Task: estimate the r2SCAN-D4//ωB97X-D3(BJ) result for the gas-phase DEA reaction CoHF + e⁻ → CoF + H⁻ (remark: not checked against measurements; a ground state's spin is unsure).
Answer: minimum energy thermochemically required for the reaction at 0 K 2.17 eV

Task: estimate the PBE0-D3(BJ)//ωB97X-D3(BJ) result for the gas-phase dissociative ionization e⁻ + WHF2 → WF2⁺ + H + 2 e⁻ (remark: not checked against measurements; a ground state's spin is unsure).
Answer: minimum energy thermochemically required for the reaction at 0 K 11.08 eV

Q: What does ωB97M-V//ωB97X-D3(BJ) give for the gas-phase ion-pair formation e⁻ + ZnMe(CH2SiMe3) → Zn(CH2SiMe3)⁺ + CH3⁻ + e⁻ (remark: not checked against measurements)?
A: The minimum energy thermochemically required for the reaction at 0 K is 10.02 eV.

Q: What does ωB97M-V//ωB97X-D3(BJ) give for the gas-phase dissociative ionization e⁻ + Ta(NtBu)H3 → TaH3⁺ + NtBu + 2 e⁻ (remark: not checked against measurements)?
A: The minimum energy thermochemically required for the reaction at 0 K is 14.25 eV.

Task: estimate the CCSD(T)//ωB97X-D3(BJ) result for the Co(CO)3⁻ + H dissociation channel of electron attachment to an isolated CoH(CO)3 molecule (remark: not checked against measurements; some of this molecule's thresholds have a large triples correction).
Answer: minimum energy thermochemically required for the reaction at 0 K 0.44 eV

Q: What does r2SCAN-D4//ωB97X-D3(BJ) give for the gas-phase dissociative ionization e⁻ + ZnMeI → ZnI + CH3⁺ + 2 e⁻ (remark: not checked against measurements)?
A: The minimum energy thermochemically required for the reaction at 0 K is 13.01 eV.

Task: estimate the PBE0-D3(BJ)//ωB97X-D3(BJ) result for electron-attachment-induced OH loss from gas-phase ZrCl(OH) giving ZrCl⁻ (remark: not checked against measurements; a ground state's spin is unsure).
Answer: minimum energy thermochemically required for the reaction at 0 K 4.56 eV

Task: estimate the ωB97M-V//ωB97X-D3(BJ) result for the gas-phase dissociative electron attachment e⁻ + Ir(allyl)(CO)3 → Ir(allyl)(CO)2⁻ + CO (remark: not checked against measurements).
Answer: minimum energy thermochemically required for the reaction at 0 K 0.20 eV

Q: What does CCSD(T)//ωB97X-D3(BJ) give for electron-attachment-induced OH loss from gas-phase AlH(OH)2 giving AlH(OH)⁻ (remark: not checked against measurements)?
A: The minimum energy thermochemically required for the reaction at 0 K is 4.48 eV.

Task: estimate the r2SCAN-D4//ωB97X-D3(BJ) result for the RuO2I⁻ + I dissociation channel of electron attachment to an isolated RuO2I2 molecule (remark: not checked against measurements).
Answer: minimum energy thermochemically required for the reaction at 0 K -1.37 eV

Q: What does PBE0-D3(BJ)//ωB97X-D3(BJ) give for the gas-phase dissociative electron attachment e⁻ + ZrCl3(NEt2) → ZrCl2(NEt2)⁻ + Cl (remark: not checked against measurements)?
A: The minimum energy thermochemically required for the reaction at 0 K is 4.34 eV.

Task: estimate the B2GP-PLYP-D3(BJ)//ωB97X-D3(BJ) result for the gas-phase dissociative ionization e⁻ + Ga(vinyl)2 → Ga(vinyl) + C2H3⁺ + 2 e⁻ (remark: not checked against measurements).
Answer: minimum energy thermochemically required for the reaction at 0 K 10.37 eV

Q: What does r2SCAN-D4//ωB97X-D3(BJ) give for the gas-phase electron-impact dissociative ionization e + InFBr2 → InFBr⁺ + Br + 2e (remark: not checked against measurements)?
A: The minimum energy thermochemically required for the reaction at 0 K is 11.54 eV.

Q: What does r2SCAN-D4//ωB97X-D3(BJ) give for the gas-phase dissociative ionization e⁻ + WF5(OSiMe3) → WF4(OSiMe3)⁺ + F + 2 e⁻ (remark: not checked against measurements)?
A: The minimum energy thermochemically required for the reaction at 0 K is 12.40 eV.

Q: What does ωB97M-V//ωB97X-D3(BJ) give for the gas-phase DI channel e⁻ + CF3CH=CF2 → 2e⁻ + CF3CHCF + F⁺ (parent molecule: 1,1,3,3,3-pentafluoropropene)?
A: The minimum energy thermochemically required for the reaction at 0 K is 22.98 eV.

Q: What does r2SCAN-D4//ωB97X-D3(BJ) give for the gas-phase dissociative electron attachment e⁻ + SiMe3(nBu) → SiMe2(nBu) + CH3⁻ (remark: not checked against measurements)?
A: The minimum energy thermochemically required for the reaction at 0 K is 3.76 eV.

Q: What does PBE0-D3(BJ)//ωB97X-D3(BJ) give for the gas-phase dissociative ionization e⁻ + HfCl3(OiPr) → HfCl2(OiPr) + Cl⁺ + 2 e⁻ (remark: not checked against measurements)?
A: The minimum energy thermochemically required for the reaction at 0 K is 18.23 eV.

Q: What does ωB97M-V//ωB97X-D3(BJ) give for the gas-phase ion-pair dissociation e⁻ + CClBrI → CClBr⁺ + I⁻ + e⁻ (remark: not checked against measurements)?
A: The minimum energy thermochemically required for the reaction at 0 K is 7.62 eV.

Q: What does r2SCAN-D4//ωB97X-D3(BJ) give for the gas-phase dissociative electron attachment e⁻ + SiH3(tBu) → SiH3⁻ + tBu (remark: not checked against measurements)?
A: The minimum energy thermochemically required for the reaction at 0 K is 1.67 eV.

Task: estimate the r2SCAN-D4//ωB97X-D3(BJ) result for the gas-phase ion-pair dissociation e⁻ + ZnH(OH) → Zn(OH)⁺ + H⁻ + e⁻ (remark: not checked against measurements).
Answer: minimum energy thermochemically required for the reaction at 0 K 11.58 eV

Task: estimate the CCSD(T)//ωB97X-D3(BJ) result for the gas-phase electron-impact dissociative ionization RuH2(CO)3 + e⁻ → H⁺ + RuH(CO)3 + 2e⁻ (remark: not checked against measurements).
Answer: minimum energy thermochemically required for the reaction at 0 K 16.61 eV

Q: What does ωB97M-V//ωB97X-D3(BJ) give for the gas-phase ion-pair dissociation e⁻ + AlFBr → AlF⁺ + Br⁻ + e⁻ (remark: not checked against measurements)?
A: The minimum energy thermochemically required for the reaction at 0 K is 8.51 eV.

Task: estimate the r2SCAN-D4//ωB97X-D3(BJ) result for the gas-phase electron-impact dissociative ionization e + MnCl3 → MnCl2⁺ + Cl + 2e (remark: not checked against measurements).
Answer: minimum energy thermochemically required for the reaction at 0 K 12.46 eV

Task: estimate the ωB97M-V//ωB97X-D3(BJ) result for the gas-phase dissociative electron attachment e⁻ + Hf(MeCp)Me → Hf(MeCp)⁻ + CH3 (remark: not checked against measurements; spin-contaminated; a ground state's spin is unsure).
Answer: minimum energy thermochemically required for the reaction at 0 K 2.93 eV

Q: What does PBE0-D3(BJ)//ωB97X-D3(BJ) give for the gas-phase dissociative electron attachment e⁻ + SiH2(iBu) → SiH(iBu) + H⁻ (remark: not checked against measurements)?
A: The minimum energy thermochemically required for the reaction at 0 K is 2.36 eV.

Task: estimate the PBE0-D3(BJ)//ωB97X-D3(BJ) result for the gas-phase ion-pair dissociation e⁻ + N2H2 → N2H⁺ + H⁻ + e⁻ (parent molecule: diazene) (remark: not checked against measurements).
Answer: minimum energy thermochemically required for the reaction at 0 K 10.40 eV

Q: What does B2GP-PLYP-D3(BJ)//ωB97X-D3(BJ) give for the gas-phase dissociative ionization e⁻ + SiOFBr → SiFBr⁺ + O + 2 e⁻ (remark: not checked against measurements)?
A: The minimum energy thermochemically required for the reaction at 0 K is 15.15 eV.

Task: estimate the CCSD(T)//ωB97X-D3(BJ) result for the gas-phase dissociative electron attachment e⁻ + GeMe(NH2)2 → GeMe(NH2) + NH2⁻ (remark: not checked against measurements).
Answer: minimum energy thermochemically required for the reaction at 0 K 1.15 eV

Q: What does ωB97M-V//ωB97X-D3(BJ) give for the gas-phase dissociative electron attachment e⁻ + Mo(CO)2(PH3) → Mo(CO)2⁻ + PH3 (remark: not checked against measurements)?
A: The minimum energy thermochemically required for the reaction at 0 K is 0.67 eV.

Q: What does B2GP-PLYP-D3(BJ)//ωB97X-D3(BJ) give for the gas-phase ion-pair formation e⁻ + BMe2(NEtMe) → BMe(NEtMe)⁺ + CH3⁻ + e⁻ (remark: not checked against measurements)?
A: The minimum energy thermochemically required for the reaction at 0 K is 9.77 eV.

Q: What does r2SCAN-D4//ωB97X-D3(BJ) give for the gas-phase dissociative ionization e⁻ + SiCl(NMe2)3 → Si(NMe2)3⁺ + Cl + 2 e⁻ (remark: not checked against measurements)?
A: The minimum energy thermochemically required for the reaction at 0 K is 9.96 eV.

Task: estimate the B2GP-PLYP-D3(BJ)//ωB97X-D3(BJ) result for the gas-phase electron-impact dissociative ionization e + SiFClI → SiFI⁺ + Cl + 2e (remark: not checked against measurements).
Answer: minimum energy thermochemically required for the reaction at 0 K 12.18 eV